When an ordered monolayer of the amine C6H7N (R-NH2 → RNH2*, R = phenyl) on (111) face of bare copper (2-molecule cell, 5.21 molecules/nm²) is calculated with r2SCAN+rVV10 on rev-vdW-DF2 geometries (remark: not checked against measurements), the work function of the bare surface is 4.95 eV.